Computed values

At the r²SCAN level, AlZn₂Ir₂NiTi₃ (space group Amm2) shows a magnitude of the Ir quadrupole coupling constant of 180 MHz and a maximum iridium nuclear quadrupole resonance (NQR) frequency of 90.7 MHz. At the r²SCAN level, the V-Mo-Au compound V₁₄MoAu (space group P4/mmm) shows a magnitude of the Au quadrupole coupling constant of 25.6 MHz and a maximum gold nuclear quadrupole resonance (NQR) frequency of 13.7 MHz. According to r²SCAN, the W-Rh-Ir compound WRh₂Ir (space group Cmcm) has a magnitude of the Ir quadrupole coupling constant of 113 MHz and a maximum iridium nuclear quadrupole resonance (NQR) frequency of 57.7 MHz. According to r²SCAN+rVV10, Rb2AuHCl6 (space group I4/mmm) has a magnitude of the Au quadrupole coupling constant of 47.9 MHz and a maximum gold nuclear quadrupole resonance (NQR) frequency of 24.0 MHz. At the r²SCAN+U+rVV10 level, copper mercury bromide (Cu₂HgBr₆) (space group C2/c) shows a magnitude of the Hg quadrupole coupling constant of 149 MHz and a maximum mercury nuclear quadrupole resonance (NQR) frequency of 74.3 MHz. At the r²SCAN level, the Sc-Co-Sn compound Sc₃CoSn (space group P6₃/mmc) shows a magnitude of the Co quadrupole coupling constant of 67.6 MHz, a maximum cobalt nuclear quadrupole resonance (NQR) frequency of 14.5 MHz, a main component V_zz of the EFG tensor at Sn of -8.30 ×10²¹ V/m² and a Sn-site field-gradient asymmetry parameter of 0.00. At the r²SCAN+rVV10 level, Cs2K3AuP2 (space group P63/mmc) shows a magnitude of the Au quadrupole coupling constant of 822 MHz and a maximum gold nuclear quadrupole resonance (NQR) frequency of 411 MHz. At the r²SCAN level, LaPt3B (space group Imma) shows a magnitude of the B quadrupole coupling constant of 0.476 MHz and a maximum boron nuclear quadrupole resonance (NQR) frequency of 0.238 MHz. According to r²SCAN, hafnium iridium silicide (Hf₄IrSi) (space group P4/mcc) has a magnitude of the Ir quadrupole coupling constant of 575 MHz and a maximum iridium nuclear quadrupole resonance (NQR) frequency of 287 MHz. According to r²SCAN, CsAuI₄O₁₂ (space group C2) has a magnitude of the Au quadrupole coupling constant of 171 MHz and a maximum gold nuclear quadrupole resonance (NQR) frequency of 86.3 MHz. At the r²SCAN level, the Fe-Pt-Au compound FePt₂Au (space group R3̄m) shows a magnitude of the Au quadrupole coupling constant of 62.3 MHz and a maximum gold nuclear quadrupole resonance (NQR) frequency of 31.2 MHz. According to r²SCAN+rVV10, silver lead gold chloride (Ag₂PbAuCl₆) (space group P1̄) has a magnitude of the Au quadrupole coupling constant of 49.6 MHz and a maximum gold nuclear quadrupole resonance (NQR) frequency of 28.6 MHz. According to r²SCAN+rVV10, Hg₂Rb₂Te₂Se (space group C2/m) has a magnitude of the Hg quadrupole coupling constant of 179 MHz and a maximum mercury nuclear quadrupole resonance (NQR) frequency of 89.4 MHz. According to r²SCAN, lanthanum magnesium cobalt germanide (LaMgCoGe₂) (space group I4̄m2) has a magnitude of the Mg quadrupole coupling constant of 1.45 MHz, a maximum magnesium nuclear quadrupole resonance (NQR) frequency of 0.418 MHz, a main component V_zz of the EFG tensor at Co of 5.29 ×10²¹ V/m², a Co-site field-gradient asymmetry parameter of 0.74, a magnitude of the Co quadrupole coupling constant of 53.8 MHz and a maximum cobalt nuclear quadrupole resonance (NQR) frequency of 10.8 MHz. At the r²SCAN level, BaIr2As2 (space group C2/c) shows a magnitude of the Ir quadrupole coupling constant of 276 MHz and a maximum iridium nuclear quadrupole resonance (NQR) frequency of 157 MHz. At the r²SCAN level, the Sr-Ni-Ir compound SrNi₂Ir (space group R3m) shows a magnitude of the Ir quadrupole coupling constant of 342 MHz and a maximum iridium nuclear quadrupole resonance (NQR) frequency of 171 MHz.